{"compound": "low-cristobalite SiO2 (101) facet terminated by single silanols at 4.9/nm²", "system": "adsorbed product of the step O-H* + SiMe3(OEt) → O-SiMe2(OEt)* + CH4, adsorption density 0.61 nm⁻²", "method": "r2SCAN on r2SCAN+rVV10 geometries", "remark": "the product may have lower forms", "adsorbate-induced vacuum level shift relative to the adsorbate-free surface [eV]": -0.68}